reaction (CH3)3CNH2* → CH3C(CH2)(CH3)NH2* + H* on Ru(0001) precovered with 1.3 hfac per nm², 1.59 nm² cell, hfac: hexafluoroacetylacetonate; harmonic transition-state theory on r2SCAN+rVV10//rev-vdW-DF2 (remark: the same calculation in rev-vdW-DF2 missed its lab check on clean surfaces' barriers; any barrier to entering the layer is left out; may be too fast, as any rise to the separated fragments isn't counted); log10 of the reactive sticking coefficient at 300 °C, neglecting site blocking by the layer 0.0